DFT results

## vanadium carbide (VC) in Fm-3m, no. 225, H at a vacancy trap on the V sublattice
r2SCAN results
remark: not checked against measurements; run without spin, though r2SCAN would give the crystal moments; the lone vacancy reconstructs, with host C displaced off the lattice sites
base-10 logarithm of the number of vacancies per host atom needed to bind half of the hydrogen atoms at 100 °C: -29.2
base-10 logarithm of the number of vacancies per host atom needed to bind half of the hydrogen atoms at 400 °C: -16.1
base-10 logarithm of the number of vacancies per host atom needed to bind half of the hydrogen atoms at 800 °C: -10.1

## a-InGaO (In:Ga = 2:1), Ga atom (bonded to 4 O; to 5 O without the defect; 2.49 Å from the defect) at an O vacancy (charge 0; the missing O was bonded to 1 In and 2 Ga; nearest metals In at 1.7 Å, Ga at 1.8 Å, Ga at 2.5 Å, Ga at 3.3 Å and In at 3.4 Å)
r2SCAN results
remark: not checked against measurements; a learned potential made the glass; includes a lasting rearrangement of the glass; with the core hole its sign may differ
initial-state ΔBE(Ga 1s) vs. the Ga mean in the defect-free film: 0.24 eV
initial-state Ga 1s core-level binding energy shift relative to the same atom in the defect-free structure: 0.25 eV

## the reaction AlF* → Al* + F* on Al-terminated Al3Ti(110)
r²SCAN+rVV10//rev-vdW-DF2 results
remark: the same calculation in rev-vdW-DF2 missed its lab check
intrinsic activation energy of the surface step, from the adsorbed reactant: 0.87 eV
ETS relative to the gas-phase reactant: -1.46 eV

## monoclinic HfO2, nitrogen interstitial defect (N_i), spin state with total moment 0 μB for defect charge +1 and 1 μB for defect charge 0, metastable form of the defect at charge +1
r2SCAN results
remark: a lower electronic state was found; such values missed their lab check
energy released on relaxing charge state +1 from the equilibrium geometry of charge state 0 to its own: 1.68 eV

## bare W(110) surface, reaction HfCp(NMe2)3 → Hf(C5H5)(NMe2)2* + NMe2* (HfCp(NMe2)3 = (cyclopentadienyl)tris(dimethylamido)hafnium) at a full inhibitor layer of benzotriazole (bound by benzotriazole → C6H5N3*; 2.0 per nm²), at a gas pressure of 10 Pa, in a 1.48 nm² simulation cell
transition-state theory on rev-vdW-DF2//r²SCAN+rVV10 results
remark: not checked against measurements; an unconfirmed saddle; with estimated vibrations
log10 of the forward rate constant from the adsorbed state (s⁻¹) at 250 °C: -15.9

## Ir in Fm-3m, open step along [11-2] on the (111) surface, unreconstructed, one layer high, from the vicinal (354) surface with terraces 10.8 Å wide
RPBE on rescaled PBEsol geometries results
remark: the same calculation in r2SCAN+rVV10 missed its lab check
step formation energy E_step per unit cell along the step: 1154 meV
step formation energy β per unit length: 242.3 meV/Å

## aqueous cleavage of the Si-O bond of Si(C2H5)(OH)2-OSiH3 (a cluster model of a low-k film or a silane's monolayer) by HF, 3 additional explicit H₂O, etchant at 1 mol L⁻¹, associative reaction path
r²SCAN-D4/SMD//B3LYP-D4 results
remark: this method missed its lab check
Gibbs free energy of the reactant complex relative to the separated reactants at 25 °C: 15.5 kJ mol⁻¹
ΔG for forming the first intermediate, an adduct, from the separate reactants at 25 °C: 61.7 kJ mol⁻¹
relative Gibbs energy of the adduct INT2 (25 °C, separated reactants as zero): 48.0 kJ mol⁻¹
Gibbs energy ΔG of the post-reactive complex relative to the reactants at infinite separation (25 °C): 8.5 kJ mol⁻¹

## otherwise bare In2O3(111) slab in the bixbyite structure carrying 1.7 adsorbed HCl per nm², removal of one surface atom as H2O(g), 1.78 nm² surface cell
r²SCAN+rVV10 results
remark: not checked against measurements; an upper bound
lowest removal energy found among the sites, with any ligands supplied by the surface: 2.77 eV

## c-BN, nickel interstitial defect (Ni_i), neutral charge state, defect density 1×10²⁰ cm⁻³
r²SCAN + T-matrix and Boltzmann transport results
remark: this method missed its lab check; rough, as a distortion around the defect is nearly unstable
drop in κ_lat at T = 300 K: 77 %
extra thermal resistivity at T = 300 K: 4.2 m K/kW

## N_O defect in a-In-Zn-O (In/Zn = 2/1), at an O site originally bonded to Zn at 1.87 Å, In at 2.04 Å, Zn at 2.05 Å
DD-PBE0 results
remark: a learned potential made the glass; not checked against measurements, and a related check on crystals missed; a single hole may be bound too weakly; one site in one model
(+/0) defect level below the bottom of the conduction band: 0.55 eV
(0/−) defect level below the bottom of the conduction band: 0.35 eV
(+/0) defect level above the top of the valence band: 1.93 eV
(0/−) defect level above the top of the valence band: 2.13 eV

## Si–O scission (cluster: Si(OSiH3)(CH3)2-OSiH3, model for: low-k OSG, etchant: HF, solvent: water), 3 additional explicit H₂O, etchant at 1 mol L⁻¹, associative reaction path
PBE0-D3(BJ)/SMD//B3LYP-D4 results
remark: this method missed its lab check; the change with temperature is unreliable
log10 of the Eyring rate constant per bond (s⁻¹) at 80 °C and 1 M etchant: -2.2

## interstitial H in a stack of amorphous SiO2 between Mo(110) electrodes with 1.8 more O per nm², 1.0 Å from the electrode's outer plane at interface 1, 8.9×10¹³ per cm²
r2SCAN results
remark: one site in one model; only its sign was checked against measurements
ΔΦB,n (> 0 when the effective work function increases): 0.02 eV

## hafnium zirconium oxide (HfZrO4) in P-1, no. 2, substitutional gold on the zirconium site (AuZr), ordered alloy
r²SCAN with HSE06 band edges results
maximum stable charge state: 1 e
minimum stable charge state: -3 e

## gas-phase reaction GaCl3(NH3) → GaCl3 + NH3
a collision-limit estimate on ωB97M-V//PBE0-D3(BJ) results
remark: not checked against measurements
upper-limit estimate of log10(k∞ / s⁻¹) at T = 200 °C: 3.2
upper-limit estimate of log10(k∞ / s⁻¹) at T = 300 °C: 5.6
upper-limit estimate of log10(k∞ / s⁻¹) at T = 400 °C: 7.3

## single hafnium solute atom on a substitutional site 4.1 Å below the (111) surface of copper
rev-vdW-DF2 results
height of the hafnium atom over the uppermost atoms of the pristine surface: -4.04 Å
distance of Hf from the ideal lattice position: 0.10 Å
nearest-neighbor Hf–Cu distance: 2.60 Å
Bader charge on Hf: 1.35 e
Δr_max (host atoms): 0.18 Å

## pristine Si(100) in the p(2×2) asymmetric-dimer structure, band of the rock of CH3 bonded to Si (mixed with the antisymmetric Si-C stretch of CH3 bonded to Si; the 2nd highest in wavenumber of 3 such; 2 modes per cell) at the reacting site after the step SiMe3(NMe2) → SiMe3* + NMe2*, cell area 1.2 nm²
r²SCAN+rVV10 results
remark: the product may have lower forms
contribution of the assigned motion to the band: 60 %

## excess nitrogen atom in a-Ta4N5, ZPE-uncorrected, 1.87, 1.93 and 2.06 Å from nearby tantalum atoms, at the highest TS of one cell's lowest-barrier percolating path
PBEsol on rescaled r²SCAN geometries results
remark: not checked against measurements; the glass itself settled at a site, which makes this unsure; a most stable site has a host atom moved to another place, and a lower one may have been missed; an unconverged hop may be higher; exchange with the host's own atoms wasn't searched, and may be easier; for H in metallic glasses such barriers are mostly above the measured ones; a learned potential made the glass
diffusion activation energy: 3.66 eV

## 2H-MoTe2 in P63/mmc, no. 194, substitutional tantalum on the molybdenum site (TaMo)
DD-RSH-CAM results
remark: spin-orbit coupling matters here, and is left out; may be too deep; less sure for a partly filled d or f shell; this method missed its lab check
(0/−) defect level above the top of the valence band: 0.20 eV
(0/−) defect level below the bottom of the conduction band: 0.94 eV

## amorphous In-Ga-Zn oxide (In:Ga:Zn = 1:1:2), In atom (neighbours O at 2.15, 2.20, 2.20, 2.21, 2.22 and 2.54 Å; nearest metal Zn at 3.08 Å), defect-free, quenched sample 6
LAK ΔSCF on r²SCAN geometries results
remark: not checked against measurements; a learned potential made the glass
In 3d XPS binding energy shift vs. the mean over In atoms in the defect-free film: 0.17 eV

## the reaction CH2NC(CH3)NCH2* → CH2NC(CH3)NCH* + H* on Ni-terminated δ-Ni2Si(100) (axes b < a < c)
harmonic transition-state theory on rev-vdW-DF2 results
remark: this method missed its lab check on barriers
log10(k1/s⁻¹), forward step, T = 200 °C: 5.2
log10(k1/s⁻¹), forward step, T = 300 °C: 6.6
log10(k1/s⁻¹), forward step, T = 400 °C: 7.6
log10 of the reverse rate constant in s⁻¹ at 300 °C, per site at unit coverages: 9.2

## quartz (SiO2) in P3221, no. 154, aluminum–fluorine defect pair (Al_Si–F_i), charge -1, spin 1/2, about C1 symmetry, nucleus: O with 1 Si at 1.70 Å and 1 Al at 1.83 Å, with the most spin
HSE06 results
¹⁷O hyperfine coupling (Axx + Ayy + Azz)/3: -42.1 MHz
electron–nuclear dipolar coupling constant T for ¹⁷O (A∥ = A_iso + 2T): -118 MHz
CQ(¹⁷O): -11.1 MHz
asymmetry parameter η: 0.56
local spin population from Voronoi analysis: 0.732 electrons
s-orbital spin population in the atom's PAW sphere: 0.011 electrons

## phosphosilicate glass (PSG) with P:Si = 1:8 (Si32P4O74 model), one Kr atom, lowest-energy site in one cell, centered 3.02 Å from the nearest atom of the pristine glass, shortest contact Kr–O 3.21 Å
PBE0-D3(BJ) on r²SCAN+rVV10 geometries results
remark: not checked against measurements; the glass is a bond-switching model
insertion energy (from the gas phase, negative when bound): -0.18 eV

## amorphous 1:3:2 indium-gallium-zinc oxide, Zn atom (with a share of the trapped electrons; neighbours O at 1.99, 2.08 and 2.16 Å; nearest metal Ga at 2.52 Å; 1.64 Å from the defect) at an O vacancy (charge 0; the missing O was bonded to 1 In, 1 Ga and 1 Zn; nearest metals Ga at 1.4 Å, Zn at 1.6 Å, In at 2.4 Å, Ga at 3.1 Å and In at 3.4 Å)
r²SCAN ΔSCF results
remark: not checked against measurements; a learned potential made the glass
Zn 2p XPS binding energy shift vs. the mean over Zn atoms in the defect-free film: -0.11 eV

## H3PO4-assisted hydrolysis of the Si–N bond in the SiCN cluster model Si(OH)3-NHCH3 in aqueous solution, 3 additional explicit H₂O, etchant at 1 mol L⁻¹, associative reaction path
r²SCAN-D4/SMD//B3LYP-D4 results
remark: this method missed its lab check; the change with temperature is unreliable; ωB97M-V's Si-N barriers are far below those from measured etch rates
log10 of the Eyring rate constant per bond (s⁻¹) at 80 °C and 1 M etchant: 7.3
log10 of the Eyring rate constant per bond (s⁻¹) at 160 °C and 1 M etchant: 8.3